1. clean Al(111), Si atom (bonded to Cl and Si, and to Al of the surface) of intact adsorbed Si2Cl6, adsorbed at an areal density of 0.91/nm²: PBEsol ΔSCF on r²SCAN+rVV10 geometries (remark: not checked against measurements; partly dissociated, with a bond stretched by over 18%; at best metastable, as a reacted form is lower) E_B(Si 2p3/2) + Φ(adsorbate-free surface) − E_B(Si 2p3/2, Si bonded to 3 Cl and Si in Si2Cl6 gas) -3.86 eV
2. (101)-oriented α-cristobalite SiO2 with a single-silanol surface concentration of 4.9 × 10¹⁴ cm⁻², Si atom (in a molecule with no bond to the surface; bonded to O and 3 C) of intact adsorbed SiMe3(OH), adsorbed at an areal density of 0.61/nm²: PBEsol ΔSCF on r²SCAN+rVV10 geometries (remark: not checked against measurements) core-level Si 2p3/2 binding-energy shift (relative to Si bonded to O and 3 C in gaseous SiMe3(OH)) 0.12 eV
3. AlN(10-10), with one NH2 on each top Al and one H on each top N, Si atom (bonded to 4 Cl, and to 2 N of the surface) of intact adsorbed SiCl4, coverage 1.08 per nm²: r²SCAN ΔSCF on r²SCAN+rVV10 geometries (remark: not checked against measurements) Si 2p3/2 binding energy shift relative to Si bonded to 4 Cl in gas-phase SiCl4 -3.50 eV, initial-state contribution to the Si 2p3/2 core-level shift relative to Si bonded to 4 Cl in gas-phase SiCl4 -2.06 eV, core-hole screening part of the Si 2p3/2 CLS relative to Si coordinated to 4 Cl in an isolated SiCl4 molecule -1.44 eV
4. monoclinic HfO2 with a fluorinated (001) face carrying bridging fluorine at an areal density of 7.6 nm⁻², Si atom (bonded to N and 3 C; one of 2 alike) of intact adsorbed SiMe3(NHSiMe3), adsorbed at an areal density of 0.95/nm²: HSE06 ΔSCF on r²SCAN+rVV10 geometries (remark: not checked against measurements; one of several forms of this termination; the surface is metastable, as it has a lower form) Si 2p3/2 CLS vs. Si bonded to N and 3 C in gas-phase SiMe3(NHSiMe3) 0.11 eV
5. (2×2)-O/Ru(0001) (0.25 ML, hcp hollow), Si atom (bonded to 3 O and C) of intact adsorbed (3-aminopropyl)triethoxysilane, adsorbed at an areal density of 0.57/nm²: RPBE ΔSCF on r²SCAN+rVV10 geometries (remark: not checked against measurements) core-level Si 2p3/2 binding-energy shift (relative to Si bonded to 3 O and C in gaseous APTES, after adding the adsorbate-free surface's work function) 0.66 eV
6. clean (010)-oriented NiSi surface (Pnma convention, b shorter than a and c), Si atom (bonded to 2 F, and to 2 Si of the surface) of intact adsorbed SiF2, adsorbed at an areal density of 0.89/nm²: r²SCAN ΔSCF on r²SCAN+rVV10 geometries (remark: not checked against measurements; the thin slab distorts; the surface is metastable, as it has a lower form; at best metastable, as a reacted form is lower) shift in Si 2p3/2 core ionisation energy (binding energy plus adsorbate-free surface work function) relative to silicon attached to 2 F in SiF2 gas -4.48 eV, initial-state Si 2p3/2 binding energy shift (vs. Si bound to 2 F in gaseous SiF2, work function of the adsorbate-free surface added) -0.22 eV, final-state (FS) term of the Si 2p3/2 CLS (ref. Si bound to 2 F in SiF2 gas, adsorbate-free surface WF added) -4.26 eV